## thermal ALD of WSi2 on Si-terminated tetragonal WSi2(112) from W((CH3)3CN)2(N(CH3)2)2, then Si3H8, doses: 10 Pa for 2 s then 100 Pa for 10 s, with 5 s purges
a mean-field microkinetic model on RPBE//rev-vdW-DF2 (worse than guessing on published processes) results
remark: this model missed its lab check; growth from the precursor alone may be false; the model has no sink for the precursor's carbon, so any that stays limits growth; saturation is unsure, as dense layers rebuild the surface; no growth of WSi2; that may be false, as this functional puts deposition too far uphill
net Si loading per cycle at T = 100 °C: 0.00 atoms/nm²
net W loading per cycle at T = 100 °C: 0.00 atoms/nm²
net Si loading per cycle at T = 200 °C: 0.00 atoms/nm²
net W loading per cycle at T = 200 °C: 0.00 atoms/nm²
net Si loading per cycle at T = 300 °C: 0.00 atoms/nm²
net W loading per cycle at T = 300 °C: 0.00 atoms/nm²

## gas-phase dissociation HfCl2(NEt2) → HfCl2 + NEt2
B2GP-PLYP-D3(BJ)//ωB97X-D3(BJ) results
remark: not checked against measurements; spin-contaminated
0 K bond dissociation energy: 4.21 eV

## beta-silicon nitride [P6_3/m, #176], Ag(Si)
hybrid DFT (HSE06) results
zero-phonon line energy E_ZPL for capture of a hole by the defect with charge -3: 3.19 eV
Franck-Condon shift dFC for capture of a hole by a center of charge -3: 0.74 eV
⟨ħω⟩ (h⁺ capture, initial q = -3): 85 meV
lower bound on the HR factor for hole capture at charge -3: 8.8
classical activation barrier to radiationless hole capture at a centre of charge -3: 2.01 eV
vertical emission energy for radiative hole capture by the -3 state: 2.44 eV

## low-density amorphous structure of InGaZnO4 at 5.24 grams per cubic centimetre, H atom (of a hydroxyl; nearest O at 0.967 and 2.70 Å; its O has Ga at 1.93 Å (which has 4 O), In at 2.36 Å (6 O), Zn at 2.44 Å (5 O)) at interstitial H (charge +1; as a hydroxyl; nearest metals Ga at 2.5 Å, Zn at 2.7 Å, In at 2.9 Å, Ga at 3.0 Å and In at 3.0 Å)
DFT (r2SCAN) results
remark: such values missed their lab check, which had only other elements; a learned potential made the glass
²H quadrupolar coupling constant (C_Q): 0.301 MHz
quadrupolar asymmetry parameter ηQ: 0.02

## amorphous Ta2O5 network, reaction Ta-O + H2 → Ta-H + H-O of one molecule with one Ta-O bond, at one 1.98 Å bond picked for a low transition state and for a low product, with the attacked Ta bonded to 5 O, and the leaving O to 2 Ta at an angle of 105° to the bond
r²SCAN+rVV10 results
remark: a learned potential made the glass
calculated band gap at Γ of the host cell before the molecule is added: 3.66 eV
calculated supercell band gap at Γ with the unreacted molecule nearby: 3.67 eV

## gaseous CoH(chd)⁻, quartet, anion of: (1,3-cyclohexadiene)hydridocobalt
B2GP-PLYP-D3(BJ)//ωB97X-D3(BJ) results
remark: the doublet is spin-contaminated, so the true gap may differ much; a ground state's spin is unsure
ΔEel(quartet → doublet): -0.34 eV

## monoclinic hafnia, As(O), on the O site with 4 Hf neighbours at a mean 2.20 Å, net spin 0 μB at charge +3 and 1 μB at charge +2, in a metastable form at charge +2
DFT (r2SCAN) results
remark: it has rearranged away from the named sites; one charge is never the lowest (negative U); the host also self-traps holes; such barriers missed their lab check, and real ones can be far lower
classical hole trapping barrier from configuration-coordinate potential energy curves, defect charge +2 before capture: 0.25 eV

## scandium trialuminide [Pm-3m, #221], Cl(i), another low site, Cl next to 3 Al and 1 Sc, 1.67 Å from the nearest ideal Al site
r²SCAN+rVV10 on rescaled r²SCAN geometries results
remark: not checked against measurements
relative energy (above r2SCAN's most stable site, which has Cl next to 4 Al and 2 Sc, host Al displaced off the lattice sites; without zero-point energy): 0.05 eV

## the gas-phase ion-pair formation e⁻ + AlH3(PMe3) → AlH2(PMe3)⁺ + H⁻ + e⁻
B2GP-PLYP-D3(BJ)//ωB97X-D3(BJ) results
remark: not checked against measurements
minimum energy thermochemically required for the reaction at 0 K: 8.20 eV

## conversion of aqueous [Pd(H2O)4]²⁺ to [Pd(C2H3O2)(H2O)3]⁺ by uptake of C2H3O2⁻ and loss of H2O, ligand, in any protonation state: acetate
PBE0-D3(BJ)/SMD//B3LYP-D4 with no outer waters results
remark: the same calculation in ωB97M-V/SMD missed its lab check; the method's mean absolute error on like measurements is 8.8 log units
log10 of the stability constant at 25 °C: 16.1

## the aqueous cleavage of the Si-O bond of Si(OH)3-OAl(OH)3⁻ (a cluster model of a silicate of Al) by F⁻, 3 further explicit waters, etchant at 1 mol/L, associative path
r²SCAN-D4/SMD//B3LYP-D4 results
remark: this method missed its lab check; continuum solvation is poor at so high a charge; includes the metal's uptake of water; the metal may hold too few waters; forms with a further bridge, which can be much lower, were left out
complexation free energy at 25 °C (reactant complex minus separated reactants): 5.8 kJ mol⁻¹
activation free energy from the separated reactants to the first transition state (Si–F bond formation) at 25 °C: 55.3 kJ mol⁻¹
free energy of the adduct intermediate relative to the isolated reactants at 25 °C: 52.0 kJ mol⁻¹
relative Gibbs energy of TS2 at 25 °C (Si-O cleavage and 2 H transfers, separated reactants set to zero): 86.1 kJ mol⁻¹
free energy of the product complex with respect to the isolated reactants at 25 °C: 41.3 kJ mol⁻¹

## 2×1-reconstructed Ge(100) with OH and H sharing each dimer and no alternation of the OH side along the row, reaction O-H* + SiH3(NiPr2) → O-SiH3* + HNiPr2 (first ligand exchange), 1.28 nm² cell
transition-state theory on ωB97M-V//r²SCAN+rVV10 results
remark: r2SCAN+rVV10 missed its lab check on barriers; a higher saddle may lie on the way
log₁₀ of the first-order rate constant for reaction from the adsorbed state, in s⁻¹, at 100 °C: 3.8
log₁₀ of the first-order rate constant for reaction from the adsorbed state, in s⁻¹, at 200 °C: 5.5
log₁₀ of the first-order rate constant for reaction from the adsorbed state, in s⁻¹, at 300 °C: 6.7
log₁₀ of the first-order rate constant for reaction from the adsorbed state, in s⁻¹, at 400 °C: 7.4

## gas-phase reaction AlMe2(StBu) → AlMe2(SH) + Me2C=CH2
transition-state theory on PBE0-D3(BJ) results
remark: not checked against measurements
base-10 logarithm of the high-pressure limiting rate constant (in s⁻¹) at 200 °C: -9.9
base-10 logarithm of the high-pressure limiting rate constant (in s⁻¹) at 300 °C: -5.6
base-10 logarithm of the high-pressure limiting rate constant (in s⁻¹) at 400 °C: -2.7

## Hf-doped wurtzite Zn0.67Mg0.33O with Hf on 4.17% of cation sites and charge-compensating vacancies on 4.17% of cation sites, stress-free, one quasi-random Zn28Mg16Hf2O48 cell
r²SCAN+rVV10 results
remark: not checked against measurements
clamped static relative permittivity perpendicular to the c axis: 7.21
static dielectric constant along c at fixed strain: 11.43

## thermal ALD of Mo3Si on Si-terminated Mo3Si(110) using MoF6 and then SiH3N(CH3)2, doses: 10 Pa for 2 s then 100 Pa for 10 s, with 5 s purges
a mean-field microkinetic model on RPBE//rev-vdW-DF2 (worse than guessing on published processes) results
remark: this model missed its lab check; some by-products' volatility is assumed; saturation is unsure, as dense layers rebuild the surface; no growth of Mo3Si; that may be false, as this functional puts deposition too far uphill
net Mo loading per cycle at T = 100 °C: 0.023 atoms/nm²
net Si loading per cycle at T = 100 °C: 0.046 atoms/nm²

## beta-silicon carbide, P(C), charge +1, no free-carrier scattering, 1e20 defects/cm³
PBEsol (partly with r²SCAN force constants) + T-matrix and Boltzmann transport results
remark: the same calculation in r2SCAN missed its lab check on dopants that give free carriers; the defect's scattering is probably a little low; may not be converged in the phonon mesh
lattice thermal conductivity suppression (1 − κL/κL,0) at 300 K: 38 %
Δ(1/κ) at 300 K: 1.3 m K/kW